According to DFT-r2SCAN, the V_O–S complex in tetragonal iridium(IV) oxide (P4<sub>2</sub>/mnm) (S next to 3 Ir and 1 O) (remark: rough, from a coarse k-mesh) has a V<sub>rel</sub> of 9.4 Å3.

At the r2SCAN ΔSCF on r2SCAN+rVV10 geometries level, a C atom (bonded to 3 H and Si; one of 3 alike) of intact adsorbed SiMe3(OH) on Ru(0001)-(2×2) with 0.25 ML of O in hcp sites (coverage 0.99 per nm²) (remark: not checked against measurements) shows an initial-state part of the C 1s shift (relative to C bonded to 3 H and Si in gaseous SiMe3(OH), after adding the adsorbate-free surface's work function) of 1.06 eV.

According to PBEsol on HSE06 geometries, a Sc–vacancy defect pair (Sc<sub>Zr</sub>–V<sub>O</sub>) in monoclinic zirconium oxide (P2<sub>1</sub>/c) (charge +2, spin 1/2, on the O site with 3 Zr at a mean 2.09 Å, about C1 symmetry, nucleus: O with 1 Sc at 2.17 Å and 2 Zr at 2.22 to 2.36 Å, with the most spin) has a ¹⁷O A<sub>iso</sub> of -21.9 MHz, a uniaxial hyperfine constant b of the oxygen-17 nucleus (A∥ = a + 2b) of -82.8 MHz, a nuclear quadrupole coupling constant of ¹⁷O of -8.59 MHz and a spin-up minus spin-down electron count in the atom's Voronoi cell of 0.558 electrons.

According to LDA on r2SCAN+rVV10 geometries, a shorted capacitor of tetragonal (P4mm) PbTiO3 (001) on SrO-ended SrRuO3(001) and under Au(001) (17 cation planes thick, ending in TiO2, cubic perovskite SrRuO3 and fcc Au strained to fit the film, abrupt single-domain model, polarized away from the top interface, reached by spontaneous reversal from the opposite polarity) (remark: not checked against measurements; the top electrode is strained by up to 5.7%; sensitive to the k-mesh; carriers spilled into the film in r2SCAN+rVV10, so barriers and fields reflect a pinned band edge, not the interface) has a through-thickness electric field in the film (positive along P, negative against it) of -3.2 MV/cm.

At the DFT-r2SCAN level, an O atom (bonded to 3 In and 1 Zn; 3.24 Å from the defect) at interstitial H (charge +1; as a hydroxyl; nearest metals Zn at 2.4 Å, Zn at 2.4 Å, Zn at 2.6 Å, Zn at 2.6 Å and In at 2.7 Å) in amorphous In-Zn oxide (In:Zn = 1:5) (remark: not checked against measurements; a learned potential made the glass; without the cell's charged background, about 0.2 eV higher per unit of positive charge; with the core hole its sign may differ) shows an initial-state ΔBE(O 1s) vs. the O mean in the defect-free film of 0.17 eV and an initial-state O 1s core-level binding energy shift relative to the same atom in the defect-free structure of 0.06 eV.

According to HSE06-D3(BJ)//r2SCAN+rVV10, the reaction O-H* + O-AlMe(OiPr)* → (O)2Al(OiPr)* + CH4 (later ligand exchange; following O-H* + AlMe2(OiPr) → O-AlMe(OiPr)* + CH4; the grafted Al is bonded to two O of the surface) on amorphous InGaZnO4 with 6.9 OH per nm² (1.16 nm² cell) (remark: r2SCAN+rVV10 missed its lab check on barriers; one patch of a glass that a learned potential made; the ligand first passes to the surface, so it's no direct exchange) has an activation energy (largest minimum-to-saddle rise) of 2.06 eV.

At the rev-vdW-DF2 level, SiH2I2 adsorbed on Co/Si-terminated CoSi(100) precovered with 4.3 PF3 per nm² (1.17 nm² cell) (remark: this method missed its lab check on clean surfaces; an adsorbate has partly split; an adsorbed state may be short-lived; it may split as it lands; it binds differently on the clean surface) shows a coverage-induced change in adsorption energy from the clean surface (positive if weaker) of 1.58 eV.

At the r2SCAN molecular dynamics level, one impact of a neutral 25 eV Cl atom on reconstructed β-Si<sub>3</sub>N<sub>4</sub>(0001) without any termination (incident along the normal, on a line that passes 1.78 Å from N 0.8 Å below the top and 0.46 Å from Si 1.9 Å below the top, slab at 0 K, depths below the host's highest atom, negative above it) (remark: one trajectory, not a mean) shows a distance between the projectile and the closest atom at time 40.2 fs of 2.32 angstrom, a distance between the projectile and the closest atom at time 57.7 fs of 2.59 angstrom, a distance between the projectile and the closest atom at time 140.1 fs of 2.01 angstrom, a distance between the projectile and the closest atom at time 293.2 fs of 2.73 angstrom, a distance between the projectile and the closest atom at time 461.6 fs of 2.57 angstrom and a distance between the projectile and the closest atom at time 632.8 fs of 2.26 angstrom.

According to DFT-r2SCAN, an unsupported 1.18-nm-thick nanosheet with (111) faces, made of cubic molybdenum (Im-3m) (13 atomic layers, with 5.8 F atoms/nm² adsorbed in an ordered layer on the top face) (remark: this method missed its lab check on elements' work functions) has a mean work function φ (upper and lower surfaces) of 4.30 eV.

According to DFT-r2SCAN, a Zr–vacancy defect pair (Zr<sub>Al</sub>–V<sub>Al</sub>) in w-aluminium nitride (charge -2) (remark: such values missed their lab check, which had only other elements) has an initial-state Al 2p core-level binding-energy shift relative to the perfect crystal, averaged over 2 atoms 2.7 Å from the defect center of -1.02 eV, an initial-state Al 2p core-level binding energy shift relative to the pristine crystal, averaged over 2 atoms at 3.4 Å from the defect center (lower value of 2 inequivalent site types at that distance) of -1.34 eV, an initial-state chemical shift of the aluminum 2p binding energy, referenced to the perfect lattice, for the atom with the higher value of 2 distinct kinds lying 3.4 Å from the centre of the defect of -0.60 eV, an initial-state Al 2p core-level binding-energy shift relative to the perfect crystal, averaged over 2 atoms 4.0 Å from the defect center of -1.38 eV, an Al 2p binding energy shift relative to defect-free bulk in the initial-state approximation (single atom 4.1 Å from the defect centre) of -1.33 eV and an Al 2p binding energy shift relative to defect-free bulk in the initial-state approximation (single atom 4.2 Å from the defect centre) of -1.32 eV.

According to harmonic transition-state theory on RPBE//rev-vdW-DF2, Br elimination from adsorbed SiH<sub>2</sub>Br<sub>2</sub> to adsorbed SiH<sub>2</sub>Br on Si-terminated ZrSi<sub>2</sub>(021) (lattice axes c < a < b) (remark: the saddle is mainly another motion than the bond's breaking; the reactant is unbound in this method, so this means little) has a log10 of the forward rate coefficient in s⁻¹ at 200 °C of 9.1, a log10 of the forward rate coefficient in s⁻¹ at 300 °C of 9.7 and a log10 of the forward rate coefficient in s⁻¹ at 400 °C of 10.1.

At the DFT-r2SCAN level, an O atom (bonded to 1 In and 3 Ga; to 1 In and 2 Ga without the defect; 3.21 Å from the defect) at an O vacancy (charge +2; the missing O was bonded to 3 Ga; nearest metals Ga at 1.6 Å, Ga at 2.4 Å, Ga at 3.1 Å, In at 3.3 Å and Ga at 3.6 Å) in amorphous indium-gallium oxide (1:5 In:Ga) (remark: not checked against measurements; a learned potential made the glass; includes a lasting rearrangement of the glass; without the cell's charged background, about 0.2 eV higher per unit of positive charge; with the core hole its sign may differ) shows an initial-state ΔBE(O 1s) vs. the O mean in the defect-free film of 0.34 eV and an initial-state O 1s core-level binding energy shift relative to the same atom in the defect-free structure of 0.07 eV.